First-principles data

crystal; space group; case; functional; remark; result
In2AlNSb2; I-4m2; -; DFT-PBEsol; -; mean density of states in a window of roughly ±0.2 eV centred on E_F 0.342 states/eV per atom
CrFeO₃; R3̄; -; DFT-PBE; -; largest single-site spin moment (m_max) 3.763 Bohr magnetons
MoSnSi; P3212; (0001) surface, 9.3 Å film; HSE03; -; work function Φ 4.29 eV
Y2ScAlN4; R3m; O substituting for N (next to 3 Al and 3 Y), 1 in 16; DFT-PBEsol; -; "cell length a 3.239 Å; unit-cell parameter c 31.62 Å; average nearest-neighbor distance at the 6-coordinate dopant site 2.326 Å; ΔV_atom/V_atom -0.308 %"
Hf₂Se₃Te₃Zr; -; sheet; DFT-r2SCAN; -; mean density of states in a window of roughly ±0.4 eV centred on E_F 0.159 states/eV per atom
ordered Sc₀.₅Al₀.₅N; C2/m; V_N⁰ defect (next to 4 Al and 2 Sc), cell size N_atoms = 32; DFT-PBEsol; -; "average outward breathing displacement of the defect's nearest neighbours 0.062 Å; maximum change in position of a host atom 0.097 Å"
Ge3STe2; Cm; (010) surface, 6.1 Å film; DFT-PBE; doubtful: it includes the strain energy of another functional's geometry; surface energy σ 0.32 J/m²
C₂NbSi; P6₃mc; C_Si⁰ defect, cell size N_atoms = 32; DFT (LDA); -; mean density of states in a window of roughly ±0.4 eV centred on E_F 0.345 states/eV per atom